* SF6 on Si(100)-(2×1) where every dimer carries one NH2 on one atom and one H on the other, the NH2 always on the same side of the row, coverage 0.85 per nm², intact: RPBE-D3//r²SCAN+rVV10 (remark: not checked against measurements; at best metastable, as a reacted form is lower in r2SCAN+rVV10) electronic adsorption energy ΔE_ads, exothermic negative -0.18 eV
* Pd(acac)2 on α-Al2O3(0001) bearing 15.3 nm⁻² bridging OH, coverage 0.73 per nm², intact: r²SCAN+rVV10 (remark: not checked against measurements) electronic adsorption energy ΔE_ads, exothermic negative -1.65 eV
* BuNH2 adsorbed on amorphous SiO2 with 4.1 OH per nm², coverage 0.69 per nm², intact: ωB97M-V//r²SCAN+rVV10 (remark: the same calculation in r2SCAN+rVV10 missed its lab check; one small patch, and a learned potential made the glass; the surface is metastable, as it has a lower form) electronic adsorption energy ΔE_ads, exothermic negative -1.23 eV
* F2 adsorbed on fluorinated monoclinic HfO2(-111), with 18.3 F per nm², coverage 0.76 per nm², intact: RPBE-D3//r²SCAN+rVV10 (remark: not checked against measurements; the surface is metastable, as it has a lower form; at best metastable, as a reacted form is lower in r2SCAN+rVV10) electronic adsorption energy ΔE_ads, exothermic negative -0.05 eV